An O atom (neighbours Zn at 1.91 Å (which has 4 O), Zn at 2.04 Å (5 O), Zn at 2.06 Å (4 O), In at 2.14 Å (6 O)) in amorphous InGaZnO4 of low density (5.53 g/cm³) (defect-free, quenched sample 1) was studied in DFT (r2SCAN) (remark: not checked against measurements; a learned potential made the glass), where its O 1s binding energy shift in the initial-state approximation, relative to the O mean in the pristine film equals 0.22 eV.